Simulation summary

## non-crystalline InGaZnO4, In atom (bonded to 6 O; 3.98 Å from the defect) at an O vacancy holding one H (charge -1; as H on metal; the missing O was bonded to 2 Ga and 1 Zn; nearest metals Ga at 1.9 Å, Zn at 2.1 Å, Ga at 2.7 Å, Ga at 3.1 Å and Zn at 3.4 Å)
HSE06 on r²SCAN geometries results
remark: such values missed their lab check, which had only other elements; a learned potential made the glass; it may ionize in a larger cell; metals trap two of the electrons, and in HSE06 such forms are almost never as stable as charge +1
quadrupole coupling C_Q of ¹¹⁵In: 163 MHz

## amorphous InGaZnO_x (In/Ga/Zn molar ratio 2/1/1), In atom (bonded to 5 O; 3.49 Å from the defect) at interstitial H (charge +1; as a hydroxyl; nearest metals In at 2.7 Å, In at 2.7 Å, In at 2.8 Å, In at 3.2 Å and Ga at 3.4 Å)
r²SCAN results
remark: such values missed their lab check, which had only other elements; a learned potential made the glass
quadrupole coupling C_Q of ¹¹⁵In: -69 MHz
field-gradient asymmetry η: 0.46

## amorphous In-Ga-Zn oxide (In:Ga:Zn = 1:1:2), In atom (bonded to 5 O at 2.09 to 2.16 Å), defect-free, quenched sample 2
r²SCAN with semicore states results
remark: such values missed their lab check, which had only other elements; a learned potential made the glass
quadrupole coupling C_Q of ¹¹⁵In: -213 MHz

## non-crystalline In2O3, In atom (bonded to 5 O; 3.18 Å from the defect) at an O vacancy (charge +2; the missing O was bonded to 4 In; nearest metals In at 2.0 Å, In at 2.4 Å, In at 2.5 Å, In at 2.7 Å and In at 3.2 Å)
LAK on r²SCAN geometries results
remark: such values missed their lab check, which had only other elements; a learned potential made the glass; includes a lasting rearrangement of the glass
quadrupole coupling C_Q of ¹¹⁵In: 160 MHz

## a-InGaO (In:Ga = 1:1), In atom (bonded to 6 O at 2.05 to 2.25 Å), defect-free, melt-quenched sample 1
LAK on r²SCAN geometries results
remark: such values missed their lab check, which had only other elements; a learned potential made the glass
quadrupole coupling C_Q of ¹¹⁵In: -248 MHz

## amorphous InGaZnO_x (In/Ga/Zn molar ratio 3/1/1), In atom (bonded to 5 O; 3.98 Å from the defect) at an O vacancy holding two H (charge +2; as one H on metal and a hydroxyl; the missing O was bonded to 3 In; nearest metals In at 1.8 Å, In at 2.5 Å, In at 2.7 Å, Zn at 3.3 Å and In at 3.5 Å)
LAK on r²SCAN geometries results
remark: such values missed their lab check, which had only other elements; a learned potential made the glass
quadrupole coupling C_Q of ¹¹⁵In: -223 MHz

## amorphous InGaZnO_x (In/Ga/Zn molar ratio 5/1/3), In atom (bonded to 4 O at 2.03 to 2.12 Å), defect-free, melt-quenched sample 2
LAK on r²SCAN geometries results
remark: such values missed their lab check, which had only other elements; a learned potential made the glass
quadrupole coupling C_Q of ¹¹⁵In: -268 MHz

## amorphous InGaZnO_x (In/Ga/Zn molar ratio 3/1/2), In atom (neighbours O at 2.12, 2.23, 2.25, 2.25 and 2.32 Å; H at 1.78 Å; nearest metal Zn at 3.06 Å; 1.78 Å from the defect) at interstitial H (charge -1; as H on metal; nearest metals In at 1.8 Å, In at 2.0 Å, In at 2.8 Å, In at 3.0 Å and In at 3.4 Å)
HSE06 on r²SCAN geometries results
remark: such values missed their lab check, which had only other elements; a learned potential made the glass; usually not the lowest form at this charge; includes a lasting rearrangement of the glass
quadrupole coupling C_Q of ¹¹⁵In: -290 MHz
field-gradient asymmetry η: 0.43